Co (Fm-3m), (354) surface, unreconstructed, vicinal to (111) / RPBE on rescaled PBEsol geometries (remark: not checked against measurements) / work function: 4.46 eV; vs measured: Co (fcc, Fm-3m): work function = 5 eV